Calculated properties

Formula  Case  Method  Remark  NQCC C_Q for ¹⁷O [MHz]
InGaZnO4 (amorphous)  O atom (bonded to 3 Ga; 2.72 Å from the defect) at an O vacancy (charge +2; the missing O was bonded to 1 In and 2 Ga; nearest metals In at 2.1 Å, Ga at 2.6 Å, Ga at 2.7 Å, Ga at 2.8 Å and Zn at 3.0 Å)  LAK on r2SCAN geometries  such values missed their lab check; a learned potential made the glass; includes a lasting rearrangement of the glass  4.54